Computed values

optB88-vdW//r²SCAN+rVV10 predicts that the reaction [C4H9O3P]H* + RuO4 → [C4H9O3P]ORuO2(OH)* at a full inhibitor layer of butylphosphonic acid (bound by BuPO3H2 + OH* → PC4H10O3* + H2O; 3.4 per nm²), less one molecule per cell, on amorphous SiO₂ with 4.1 OH/nm² (1.45 nm² cell) (remark: not checked against measurements; one patch of a glass that a learned potential made; the slab has a lower form) has a ΔE‡ relative to the separated reactants of 0.38 eV, an ETS − EIS, with the adsorbed state as initial state (IS) of 1.16 eV and a ΔEr for forming the adsorbed products from the non-interacting reactants of -1.27 eV.